Simulation summary

Calculations on La3Si2N3O4 (#119) with r2SCAN yield a cell parameter a of 3.661 angstrom, a c-axis lattice parameter of 21.29 angstrom, a density of 6.737 g/cm³ and an average nearest-neighbor distance ⟨dNN⟩ of 2.098 angstrom. With r2SCAN, we obtain for Cs4TlCl5 (#79) a static dielectric constant ε0 of 8. With HSE06, we obtain for CaRuIrAs2 (#119) a lowest zone-center optical phonon frequency (negative if imaginary) of 116.0 1/cm. Calculations on Sc2InAl3N6 (P-3m1) with PET-OMAD-S (machine-learned potential) yield a polycrystalline shear modulus in the Voigt-Reuss-Hill approximation of 141.6 GPa, a Young's modulus (Voigt–Reuss–Hill average) of 348.8 GPa, an elastic constant C11 of 433.3 GPa, an elastic constant C12 of 137.2 GPa, an elastic constant C13 of 83.96 GPa and an elastic constant C33 of 472.8 GPa. With HSE03, we obtain for Sc2Co3Ga (R-3m) a calculated E_gap of 0.0 eV. Calculations on BSi2P (I-42d) with MACE-MPA-0 (machine-learned potential) yield a ΔEf of -0.1 eV atom⁻¹. Calculations on IrB (P63/mmc) with HSE06 yield a lowest zone-center optical phonon frequency (negative if imaginary) of 160.8 1/cm. With rev-vdW-DF2, we obtain for Au3VTe4 (#215) (on the lattice of Ag3VTe4) a lowest zone-center optical phonon frequency (negative if imaginary) of 37.84 1/cm. Calculations on Ge2Si (#164) (-1.5% biaxial strain in the (0001) plane) with PBEsol yield a calculated minimum vertical band gap of 0.486 eV. Calculations on TiNbRu2 (#225) with optB88-vdW (remark: doubtful) yield a density of states N(E) averaged over approximately EF ± 0.2 eV of 0.948 states/eV per atom. Calculations on Ti2Mo2SSe7 (#156) with r²SCAN+rVV10 (remark: without LO-TO splitting) yield a highest Γ-point phonon frequency of 415 1/cm. With TPSS, we obtain for Hf3TiCN3 (#107) (remark: doubtful: it includes the strain energy of another functional's geometry) a ΔEf of -1.7 eV atom⁻¹. With rVV10, we obtain for laitakarite (Bi4Se3) (+3% biaxial strain in the (0001) plane, other dimensions held) (remark: without LO-TO splitting) a highest Γ-point phonon frequency of 143 1/cm. Calculations on Cd3Hg2Se5 (#160) (+1% biaxial strain in the (10-10) plane, other dimensions held) with PBEsol yield a ΔE vs. the undeformed cell of 1.989 meV per atom and a half-trace of the in-plane stress tensor (compression negative) of 1.102 GPa. With SevenNet-0 (machine-learned potential), we obtain for ZrMnCoGe (#216) (-1.5% biaxial strain in the (001) plane) a ΔE vs. the undeformed cell of -0.639 meV per atom and a half-trace of the in-plane stress tensor (compression negative) of 0.585 GPa. Calculations on SrIn2SnO6 (#148) with MACE-MPA-0+D3(BJ) (machine-learned potential) yield a ΔEf of -2.1 eV atom⁻¹.